We ran GGA-PBEsol on Ti4CoAg in P4/mmm (remark: without LO-TO splitting) and found that its highest optical phonon frequency at Γ is 329 cm⁻¹.

When Hf3NiIr2Cu3Al3 in Imm2 is calculated with r²SCAN+rVV10, the cell volume per atom is 15 Å³/atom.

We ran PET-MAD-S 1.6 (machine-learned potential) on tetragonal ZrIn<sub>3</sub> in I4/mmm (+1.2% biaxial strain parallel to (001)) and found that its lowest Γ-point phonon frequency excluding acoustic modes (imaginary reported as negative) is 85.38 cm⁻¹.

When tetragonal In<sub>2</sub>SeCl<sub>4</sub> in I4/mmm is calculated with GGA-PBEsol, the electron effective mass m* is 0.83 m₀.

We ran r²SCAN on monoclinic Sn<sub>3</sub>SiGe<sub>3</sub>C<sub>3</sub> in Cm and found that its E<sub>f</sub> is 0.6 eV/atom.

When rhombohedral In<sub>3</sub>AlN<sub>4</sub> in R3m is calculated with optPBE-vdW, the cell volume per atom is 15 Å³/atom.

When rhombohedral LiLaAg<sub>2</sub> in R-3m is calculated with mBEEF, the cell volume per atom is 23 Å³/atom.

When WMo2C3 in Amm2 is calculated with DFT-LDA (remark: doubtful: it includes the strain energy of another functional's geometry), the E<sub>f</sub> is -0.2 eV/atom.

We ran r²SCAN on tetragonal GaAl<sub>2</sub>N<sub>3</sub> in I4/mmm (remark: without LO-TO splitting) and found that its highest optical phonon frequency at Γ is 745 cm⁻¹.

When Sn2TaSb3O12 in P1 is calculated with GGA-PBEsol, the cell volume per atom is 13 Å³/atom.

When rhombohedral Ca<sub>2</sub>LaNbO<sub>6</sub> in R3 (under an applied pressure of 16 GPa) is calculated with mBEEF, the cell volume per atom is 13 Å³/atom.

When orthorhombic SrCaSnO<sub>4</sub> in Pmc2<sub>1</sub> is calculated with r²SCAN+D3(BJ)-ATM, the static dielectric constant ε<sub>0</sub> is 12.

When tetragonal MgCd<sub>2</sub>Ir<sub>2</sub>Ag in I4mm is calculated with revTPSS (remark: doubtful: it includes the strain energy of another functional's geometry), the alloy formation enthalpy from the P4/mmm parent compounds Mg<sub>3</sub>Ir<sub>2</sub>Ag and Cd<sub>3</sub>Ir<sub>2</sub>Ag is -4.588 meV atom⁻¹.

When orthorhombic distrontium cuprate in Immm (uniaxially strained by -2% along [001]) is calculated with HSE, the lowest Γ-point phonon frequency excluding acoustic modes (imaginary reported as negative) is 120.5 cm⁻¹.

We ran PET-MAD-S 1.6 (machine-learned potential) on trigonal Ta<sub>2</sub>ZrCN<sub>2</sub> in P3m1 and found that its bulk elastic modulus is 233 GPa.

We ran r²SCAN on Ga3AlAsSb3 in Pmm2 and found that its computed band-gap energy is 0.5 eV.